DFT results

Compound & Space group & Case & Method & Result \\
\hline
NiPdTe$_{4}$ & P2/m, No. 10 & -1.5% biaxial strain in the (001) plane & PBE+D3(BJ) & first-shell Pd bond distance (max.) 2.701 Å; lattice strain perpendicular to the (001) planes 1.305 % \\
CuPdCoFe & Pmmm, No. 47 & - & DFT (PBEsol) & first-shell Pd bond distance (max.) 2.635 Å \\